{"compound": "strontium gallate", "space_group": "I-42d, #122", "system": "neutral oxygen vacancy (V_O), relative to the pure elements, supercell of 28 atoms", "method": "r²SCAN+D3(BJ)", "energy of formation [eV]": 4.80}
{"compound": "InAlPAs", "space_group": "I212121, #24", "system": "neutral interstitial fluorine atom (F_i), relative to the pure elements, supercell of 32 atoms", "method": "DFT (r2SCAN)", "energy of formation [eV]": -2.06}
{"compound": "Sc3Ni2In4", "space_group": "P-6", "system": "neutral Ni-on-In antisite (11-fold site), 27-atom cell, from the pure elements", "method": "BEEF-vdW", "remark": "doubtful: it includes the strain energy of another functional's geometry", "energy of formation [eV]": -0.29}
{"compound": "SrTaNO2", "space_group": "Pm", "system": "neutral Ta vacancy (next to 3 N and 3 O), 30-atom cell, from the pure elements", "method": "MS1", "remark": "doubtful: it includes the strain energy of another functional's geometry", "energy of formation [eV]": 7.42}
{"compound": "WMn2Pt9", "space_group": "P4/mmm, #123", "system": "neutral interstitial hydrogen atom (H_i), relative to the pure elements, supercell of 24 atoms", "method": "PET-OMat-S (machine-learned potential)", "energy of formation [eV]": 0.50}
{"compound": "Ta2V3W", "space_group": "R-3m, #166", "system": "neutral antisite tantalum on the tungsten sublattice (Ta_W), relative to the pure elements, supercell of 24 atoms", "method": "mBEEF", "remark": "doubtful: it includes the strain energy of another functional's geometry", "energy of formation [eV]": 0.59}
{"compound": "Pb4S3Se", "space_group": "P-1, #2", "system": "neutral antisite selenium on the sulfur sublattice (Se_S) (site 2 of 4), relative to the pure elements, supercell of 32 atoms", "method": "hybrid DFT (HSE06)", "remark": "doubtful: it includes the strain energy of another functional's geometry", "energy of formation [eV]": -0.09}
{"compound": "Ti2Cu3Al3", "space_group": "Pmmm", "system": "neutral Ti-on-Al antisite (site 1 of 3), 32-atom cell, from the pure elements", "method": "DFT (r2SCAN)", "energy of formation [eV]": 0.94}
{"compound": "Hf2TiPt9", "space_group": "P4/mmm", "system": "neutral Pt-on-Hf antisite, 48-atom cell, from the pure elements", "method": "r²SCAN+D3(BJ)-ATM+SOC", "remark": "doubtful: it includes the strain energy of another functional's geometry", "energy of formation [eV]": 4.26}
{"compound": "Ru2Co2PtAl5", "space_group": "P4mm, #99", "system": "neutral aluminum vacancy (V_Al) (site 2 of 5), relative to the pure elements, supercell of 40 atoms", "method": "DFT (r2SCAN)", "energy of formation [eV]": 4.34}
{"compound": "HfTa3Nb2N6", "space_group": "P3m1, #156", "system": "neutral niobium vacancy (V_Nb) (site 2 of 2), relative to the pure elements, supercell of 48 atoms", "method": "DFT (PBEsol)", "energy of formation [eV]": 2.41}
{"compound": "Y10Ga3As3", "space_group": "P-62m, #189", "system": "neutral arsenic vacancy (V_As), relative to the pure elements, supercell of 32 atoms", "method": "DFT (PBEsol)", "energy of formation [eV]": 4.30}
{"compound": "Sr3Lu4O9", "space_group": "R3", "system": "neutral Lu vacancy (site 4 of 4), 32-atom cell, from the pure elements", "method": "OFR2", "remark": "doubtful: it includes the strain energy of another functional's geometry", "energy of formation [eV]": 11.91}
{"compound": "Mg7Zn", "space_group": "P3m1, #156", "system": "neutral zinc vacancy (V_Zn), Mg-rich environment, 72 atoms per supercell", "method": "AM05", "remark": "doubtful: it includes the strain energy of another functional's geometry", "energy of formation [eV]": 0.94}
{"compound": "Ba2TiSnO6", "space_group": "Fm-3m", "system": "neutral Sn interstitial, 30-atom cell, from the pure elements", "method": "DFT (PBEsol)", "energy of formation [eV]": 8.72}
{"compound": "Zn2Ga2Al3", "space_group": "P-1, #2", "system": "neutral gallium vacancy (V_Ga), relative to the pure elements, supercell of 28 atoms", "method": "DFT (LDA)", "remark": "doubtful: it includes the strain energy of another functional's geometry", "energy of formation [eV]": 0.37}
{"compound": "InCr3VTe8", "space_group": "R3m, #160", "system": "neutral antisite chromium on the tellurium sublattice (Cr_Te) (next to 2 Cr and 1 V), relative to the pure elements, supercell of 26 atoms", "method": "DFT (r2SCAN)", "energy of formation [eV]": 2.27}
{"compound": "ScPdAg", "space_group": "Cmcm, #63", "system": "neutral silver vacancy (V_Ag), relative to the pure elements, supercell of 36 atoms", "method": "DFT (PBEsol)", "energy of formation [eV]": 1.02}
{"compound": "Cs2PdTeO6", "space_group": "P-3m1", "system": "neutral Kr interstitial, 30-atom cell, from the pure elements", "method": "PET-OMat-S (machine-learned potential)", "energy of formation [eV]": 1.97}
{"compound": "Ag2CuSnSe4", "space_group": "I-4, #82", "system": "neutral tin vacancy (V_Sn), relative to the pure elements, supercell of 32 atoms", "method": "DFT (PBEsol)", "energy of formation [eV]": 3.44}
{"compound": "PdAu3In3Sn3", "space_group": "P3m1, #156", "system": "neutral antisite tin on the gold sublattice (Sn_Au) (next to 1 Au, 1 In and 6 Sn), relative to the pure elements, supercell of 30 atoms", "method": "DFT (PBEsol)", "energy of formation [eV]": 0.86}
{"compound": "Ag2Cu3NiSn2", "space_group": "Pm", "system": "neutral Ag-on-Cu antisite (site 3 of 3), 32-atom cell, from the pure elements", "method": "hybrid DFT (HSE06)", "remark": "doubtful: it includes the strain energy of another functional's geometry", "energy of formation [eV]": 0.18}
{"compound": "Mg2Sc2Pt3", "space_group": "R-3m", "system": "neutral Sc-on-Pt antisite (14-fold site), 49-atom cell, from the pure elements", "method": "DFT (PBEsol)", "remark": "doubtful", "energy of formation [eV]": 1.82}
{"compound": "SrPt2GaGe", "space_group": "P4/nmm", "system": "neutral Sr vacancy, 30-atom cell, from the pure elements", "method": "DFT (PBEsol)", "energy of formation [eV]": 3.57}